crystal & functional & remark & result \\
\hline
glassy Si-B-Al-O-N (cation ratio Si:B:Al = 74:19:7, N/(N+O) = 0.05) & r²SCAN+rVV10 & a learned potential made the glass & material density 2.189 g/cm³; Young's modulus E 63.0 GPa; mean coordination of the cations 3.81; mean bond length 1.600 Å; formation energy E$_{f}$ -2.79 eV per atom \\
glassy Ti$_{0.69}$Bi$_{0.15}$La$_{0.05}$Te$_{0.11}$O$_{x}$ & r²SCAN+rVV10 & a learned potential made the glass & material density 5.072 g/cm³; Young's modulus E 90.3 GPa; mean coordination of the cations 5.54; mean bond length 2.045 Å; formation energy E$_{f}$ -2.84 eV per atom \\
a-W–Ir–B (51 at.% W, 12 at.% Ir and 37 at.% B) & DFT (r2SCAN) & a learned potential made the glass & material density 16.30 g/cm³; average coordination number Z 11.3; mean bond length 2.579 Å; formation energy E$_{f}$ 0.00343 eV per atom \\
amorphous Co71Zr17Fe12 & DFT (r2SCAN) & a learned potential made the glass & material density 8.243 g/cm³; average coordination number Z 12.5; mean bond length 2.634 Å; formation energy E$_{f}$ -0.0214 eV per atom \\